Calculated properties

At the r²SCAN level, VCu in Pm3̄m shows a N(E) within ~0.2 eV of EF of 0.780 states/eV per atom and a Fermi velocity averaged over the Fermi surface of 2.137 10⁵ m/s.
According to GGA-PBEsol, TiNbVW in F4̄3m (at p = 1.5 GPa) has a N(E) within ~0.2 eV of EF of 1.614 states/eV per atom and a Fermi velocity averaged over the Fermi surface of 3.952 10⁵ m/s.
At the GGA-PBEsol level, YAlB in Cmcm (on the lattice of YAlC) shows a N(E) within ~0.2 eV of EF of 0.573 states/eV per atom, an intraband plasma frequency ωp (isotropic average) of 4.833 eV and a ρ0λ averaged over transport directions of 11.47 10⁻¹⁶ Ω m².
At the GGA-PBEsol level, HfScZnGa in I4̄m2 (cell parameters taken from HfTiZnGa) shows a N(E) within ~0.2 eV of EF of 0.721 states/eV per atom and a Fermi velocity averaged over the Fermi surface of 3.652 10⁵ m/s.
According to DFT-LDA, Sr₂AuSb in P4/mmm has a N(E) within ~0.2 eV of EF of 0.297 states/eV per atom, a Fermi velocity averaged over the Fermi surface of 6.505 10⁵ m/s, a ΔE relative to Fm3̄m of 75.92 meV per atom, an arithmetic mean of the Voigt and Reuss shear moduli of 27.08 GPa, a Young's modulus (Voigt–Reuss–Hill average) of 69.30 GPa and a polycrystalline Poisson's ratio ν (Hill average) of 0.280.
At the r2SCAN+rVV10 level, CoIrGe₂ in Pmc2₁ (cell parameters taken from RuIrGe₂) shows a N(E) within ~0.2 eV of EF of 0.321 states/eV per atom, a spin polarisation in the vicinity of the Fermi level of 0.02 % and a highest spin magnetic moment among all atomic sites of 0.895 Bohr magnetons.
At the DFT-LDA level, SrScGa in P4/nmm shows a N(E) within ~0.2 eV of EF of 0.504 states/eV per atom.
At the DFT-LDA level, Hf4AsGaN2 in P-6m2 shows a N(E) within ~0.2 eV of EF of 0.320 states/eV per atom.
At the GGA-PBEsol level, CaZr₂Ir₂ in I4/mmm shows a N(E) within ~0.2 eV of EF of 0.709 states/eV per atom, an arithmetic mean of the Voigt and Reuss shear moduli of 34.37 GPa, a Young's modulus (Voigt–Reuss–Hill average) of 94.61 GPa, a second-order elastic constant C11 of 160.2 GPa, a second-order elastic constant C12 of 110.4 GPa and a second-order elastic constant C13 of 103.0 GPa.
According to HSE, T′-lanthanum copper oxide has a N(E) within ~0.2 eV of EF of 0.084 states/eV per atom.
At the TM level, CuZn₃Te₄ in P4̄3m ((110) biaxial strain, ε∥ = +2%, ε⊥ = 0) shows a N(E) within ~0.2 eV of EF of 0.548 states/eV per atom.
According to GGA-PBEsol, RuWO5 in Amm2 has a N(E) within ~0.2 eV of EF of 0.243 states/eV per atom, an arithmetic mean of the Voigt and Reuss shear moduli of 93.43 GPa, a Young's modulus (Voigt–Reuss–Hill average) of 245.4 GPa, a polycrystalline Poisson's ratio ν (Hill average) of 0.313, a polycrystalline P-wave velocity of 7.116 km/s and a polycrystalline transverse sound velocity of 3.711 km/s.
According to r²SCAN, LaTeSe₂O in P4/nmm has a N(E) within ~0.2 eV of EF of 0.145 states/eV per atom, an arithmetic mean of the Voigt and Reuss shear moduli of 29.77 GPa, a Young's modulus (Voigt–Reuss–Hill average) of 77.25 GPa, a second-order elastic constant C11 of 119.2 GPa, a second-order elastic constant C12 of 74.85 GPa and a second-order elastic constant C13 of 27.77 GPa.
At the LAK level, La₃TlC in Pm3̄m shows a N(E) within ~0.2 eV of EF of 0.458 states/eV per atom.
At the HSE level, TiRu₃ in Pm3̄m (cell parameters taken from TiCo₃) shows a N(E) within ~0.2 eV of EF of 0.567 states/eV per atom and a Fermi velocity averaged over the Fermi surface of 8.515 10⁵ m/s.
According to BLYP, Ti₂RhPtGa₂ in P6̄m2 ((0001) biaxial strain, ε∥ = +2.4%, ε⊥ = 0) has a N(E) within ~0.2 eV of EF of 0.639 states/eV per atom, a strain energy of 18.79 meV per atom and a half-trace of the in-plane stress tensor (compression negative) of 7.551 GPa.